DFT results

When Ti2BN (Cmcm) is calculated with r2SCAN, the modulus of rigidity is 164 GPa and the tensile modulus is 401 GPa.
When ThCr2Si2-type BaPd2As2 is calculated with LDA, the total magnetic moment per atom is 0.00 Bohr magnetons per atom.
We ran PBEsol on Y2Sc4SiS5 (No. 12) (wavelength: 555, thickness: 200) and found that its minimum principal-axis plasma energy ħω_p,min is 4.47 eV, its ratio of the second-largest to the largest principal plasma energy is 1, its reflectivity at 555 nm is 35 %, its plasmonic quality factor −ε1/ε2 at 555 nm is 0.00, its lightness index L* is 65 and its a* is -4.
When Cs2NaNi3RhTe6 (No. 166) is calculated with r2SCAN, the modulus of rigidity is 17 GPa and the tensile modulus is 44 GPa.
We ran r²SCAN+rVV10 on MgGe2P2Cl2 (No. 166) and found that its modulus of rigidity is 21 GPa and its tensile modulus is 51 GPa.
We ran r2SCAN on D019 Ti3Ga (P63/mmc) and found that its electron group velocity at the Fermi surface is 2.53 10⁵ m/s.
When MgBeSiO4 (No. 63) (temperature: 300) is calculated with r2SCAN, the κL along c at 300 K (r2SCAN-BTE) is 49.35 W/m-K.
We ran HSE06 on Sb4B2O9 (No. 18) and found that its ion-clamped dielectric constant is 2.82, its lowest optical phonon frequency at Γ is 13 cm^-1 and its top of the phonon spectrum at Γ with the LO–TO correction applied is 1463 cm^-1.
When ReIrSi2 (No. 4) is calculated with r2SCAN, the bulk modulus K is 206 GPa.
When Ba7Cd2Zn4Hf4O21 (I-4m2) is calculated with r²SCAN, harmonic, the min. optical phonon freq. at Γ (DFT-r2SCAN, neg. if imag.) is 37 cm^-1, the frequency of the top phonon branch at Γ at the r2SCAN level, ignoring LO-TO splitting is 729 cm^-1, the lowest cell-doubling phonon frequency (r2SCAN, negative if imaginary) is 36 cm^-1, the r2SCAN most negative phonon frequency (0 if no imaginary modes) is 0 cm^-1, the max. phonon freq. (r2SCAN) is 729 cm^-1 and the r2SCAN phonon frequency averaged over all modes is 274 cm^-1.
We ran r2SCAN on LiZr4C4O (No. 139) and found that its formation enthalpy is -1.15 eV atom⁻¹.
When the (11-20) facet of HfTi2Nb4 (No. 166) is calculated with r2SCAN, the specific surface energy is 2.04 J/m².